Computed values

Within LDA, SrGeN2 [I-42d] is found to have a hole eff. mass (directional harmonic avg.) of 0.891 m_0.
Rb2ZrCl2I4 [C2/m] was studied in rMS-RPBEl, where its hole eff. mass (directional harmonic avg.) equals 1.463 m_0.
Au3AlGa2Se6 (gold aluminum gallium selenide) [#12] was studied in rMS-RPBEl, where its hole eff. mass (directional harmonic avg.) equals 0.562 m_0.
Within r²SCAN, InAgCsFrCl6 [#216] (remark: doubtful) is found to have a hole eff. mass (directional harmonic avg.) of 0.728 m_0.
Within TASK, LiYNiSi (lithium yttrium nickel silicide) [#216] is found to have a hole eff. mass (directional harmonic avg.) of 0.329 m_0.
Within r2SCAN+D3(BJ)-ATM, Cd4BeS2Se3 [#160] is found to have a hole eff. mass (directional harmonic avg.) of 0.365 m_0.
AuCs5O2Te [#123] was studied in GGA-PBEsol (remark: doubtful), where its hole eff. mass (directional harmonic avg.) equals 1.665 m_0.
Ba3Ag2Cd2As4 (barium silver cadmium arsenide) [#164] was studied in MVS, where its hole eff. mass (directional harmonic avg.) equals 0.195 m_0.